Simulation summary

monoclinic ordered Mg0.2Zn0.8O [#12], (100) surface plane, d_slab = 4.3 Å by r2SCAN => mean NN distance 1.871 Å, z_max − z_min of the slab's atomic positions 3.097 Å, minimum interatomic distance 1.822 Å
CuO [P42/mmc], (101) surface, 10.3 Å film by PBE => mean NN distance 1.901 Å, z_max − z_min of the slab's atomic positions 8.744 Å, minimum interatomic distance 1.845 Å
tetragonal thorium tetrachloride [#141], (110) surface plane, d_slab = 11.9 Å by r2SCAN => mean NN distance 2.694 Å, z_max − z_min of the slab's atomic positions 12.26 Å, minimum interatomic distance 2.548 Å
tetragonal platinum dibismuthide [#139], (100) surface plane, d_slab = 6.8 Å by PBEsol => mean NN distance 2.775 Å, z_max − z_min of the slab's atomic positions 4.681 Å, minimum interatomic distance 2.727 Å
monoclinic ordered PbSn2Se1.5Te1.5 [#10], (110) surface plane, d_slab = 7.6 Å by PBEsol => mean NN distance 2.828 Å, z_max − z_min of the slab's atomic positions 7.027 Å, minimum interatomic distance 2.711 Å
orthorhombic ZrSn2 [#70], (010) surface plane, d_slab = 7.3 Å by PBE => mean NN distance 2.966 Å, z_max − z_min of the slab's atomic positions 6.219 Å, minimum interatomic distance 2.893 Å
aluminum, (111) surface plane, d_slab = 14.0 Å by PBE => mean NN distance 2.853 Å, z_max − z_min of the slab's atomic positions 11.73 Å, minimum interatomic distance 2.853 Å
HfZr, (11-20) film, about 8 Å thick, with Ga for the outermost Hf by PBEsol => mean NN distance 2.933 Å, vertical distance between the top and bottom atoms 5.993 Å, nearest-neighbour distance from a substitution site to the rest of the slab 2.847 Å
monoclinic W3Ge2Si4 [#12], (010) surface plane, d_slab = 4.6 Å by PBE => mean NN distance 2.564 Å, z_max − z_min of the slab's atomic positions 3.055 Å, minimum interatomic distance 2.512 Å
orthorhombic InSc2N3 [#71], (010) surface plane, d_slab = 4.5 Å by PBEsol => mean NN distance 2.186 Å, z_max − z_min of the slab's atomic positions 2.473 Å, minimum interatomic distance 2.142 Å
trigonal ordered Ga0.5Al0.5N [#156], (11-20) surface plane, d_slab = 6.3 Å by PBE => mean NN distance 1.853 Å, z_max − z_min of the slab's atomic positions 4.864 Å, minimum interatomic distance 1.803 Å
rhombohedral ordered Ga0.6Al0.4P [#160], (11-20) surface plane, d_slab = 3.9 Å by PBE => mean NN distance 2.304 Å, z_max − z_min of the slab's atomic positions 2.345 Å, minimum interatomic distance 2.302 Å
orthorhombic ordered Ni2Ge0.5Si0.5 [#31], (010) surface plane, d_slab = 15.0 Å by PBEsol => mean NN distance 2.310 Å, z_max − z_min of the slab's atomic positions 14.38 Å, minimum interatomic distance 2.151 Å
tetragonal La2Sb [#139], (100) surface plane, d_slab = 9.1 Å by PBEsol => mean NN distance 3.222 Å, z_max − z_min of the slab's atomic positions 7.471 Å, minimum interatomic distance 3.135 Å
rhombohedral GaVC2 [#160], (11-20) surface plane, d_slab = 6.6 Å by PBEsol => mean NN distance 1.875 Å, z_max − z_min of the slab's atomic positions 5.109 Å, minimum interatomic distance 1.779 Å
fcc indium, (111) surface plane, d_slab = 10.7 Å by LDA => mean NN distance 3.185 Å, z_max − z_min of the slab's atomic positions 7.743 Å, minimum interatomic distance 3.161 Å
rhombohedral ordered Li2S0.5Se0.5 [#166], (11-20) surface plane, d_slab = 10.4 Å by PBE => mean NN distance 2.460 Å, z_max − z_min of the slab's atomic positions 8.491 Å, minimum interatomic distance 2.380 Å
C54 titanium disilicide [#70], (001) surface plane, d_slab = 4.3 Å by PBEsol => mean NN distance 2.471 Å, z_max − z_min of the slab's atomic positions 2.207 Å, minimum interatomic distance 2.442 Å
orthorhombic PbSi2Ge3 [#44], (010) surface plane, d_slab = 6.1 Å by PBEsol => mean NN distance 2.474 Å, z_max − z_min of the slab's atomic positions 5.129 Å, minimum interatomic distance 2.369 Å
hexagonal YGa2 [#191], (11-20) surface plane, d_slab = 6.3 Å by PBE => mean NN distance 2.735 Å, z_max − z_min of the slab's atomic positions 4.631 Å, minimum interatomic distance 2.536 Å
monoclinic ordered Sn0.5Ge0.5Sb2Se4 [#12], sheet, 1L by rVV10 => mean NN distance 2.855 Å, vertical distance between the top and bottom atoms 10.44 Å, a 4.119 Å, b-axis length 7.159 Å
orthorhombic PtNiSi2 [#26], (010) surface plane, d_slab = 11.5 Å by LDA => mean NN distance 2.291 Å, z_max − z_min of the slab's atomic positions 10.14 Å, minimum interatomic distance 2.240 Å
rhombohedral SrPtZnGa [#160], (11-20) surface plane, d_slab = 8.7 Å by PBEsol => mean NN distance 2.646 Å, z_max − z_min of the slab's atomic positions 6.915 Å, minimum interatomic distance 2.462 Å
Heusler LiPd2Ge [Fm-3m], (110) surface, 4.2 Å film by r2SCAN => mean NN distance 2.600 Å, z_max − z_min of the slab's atomic positions 3.154 Å, minimum interatomic distance 2.537 Å
rhombohedral Sn3S5Se [#146], sheet, 3L by PBE+D3(BJ) => mean NN distance 2.595 Å, vertical distance between the top and bottom atoms 14.93 Å, mean interlayer spacing ⟨d⟩ 5.904 Å
orthorhombic Ti2HfCN2 [#44], (010) surface plane, d_slab = 4.3 Å by PBEsol => mean NN distance 2.089 Å, z_max − z_min of the slab's atomic positions 2.350 Å, minimum interatomic distance 2.060 Å
FeCo2Pt3 [P4/mmm], (110) surface, 7.5 Å film by PBEsol => mean NN distance 2.546 Å, z_max − z_min of the slab's atomic positions 5.611 Å, minimum interatomic distance 2.515 Å
indium antimonide, (110) surface plane, d_slab = 4.6 Å by LDA => mean NN distance 2.758 Å, z_max − z_min of the slab's atomic positions 2.920 Å, minimum interatomic distance 2.758 Å
gallium arsenide, (110) surface plane, d_slab = 4.0 Å by PBEsol => mean NN distance 2.410 Å, z_max − z_min of the slab's atomic positions 2.522 Å, minimum interatomic distance 2.410 Å
trigonal LaBiS3 [#156], (11-20) surface plane, d_slab = 6.9 Å by PBE => mean NN distance 2.640 Å, z_max − z_min of the slab's atomic positions 5.513 Å, minimum interatomic distance 2.501 Å
chalcopyrite copper gallium telluride, (110) surface plane, d_slab = 8.5 Å by r2SCAN => mean NN distance 2.549 Å, z_max − z_min of the slab's atomic positions 7.022 Å, minimum interatomic distance 2.493 Å
orthorhombic ordered MoAs0.5P0.5 [#26], (010) surface plane, d_slab = 12.8 Å by PBE => mean NN distance 2.439 Å, z_max − z_min of the slab's atomic positions 11.43 Å, minimum interatomic distance 2.337 Å